Computed values

PBEsol predicts that high-pressure clinoenstatite (MgSiO3) [C2/c] (+2% biaxial strain in the (100) plane) has an optical reflectance for 589 nm light of 7.394 %, a real refractive index (589 nm) of 1.747, an absorption index k at 589 nm of 0.000, a real refractive index (193 nm) of 2.020 and an absorption index k at 193 nm of 0.169. When unstrained MgSiO3 (phase not stated) is measured, the refractive index is 1.65 (at 589 nm).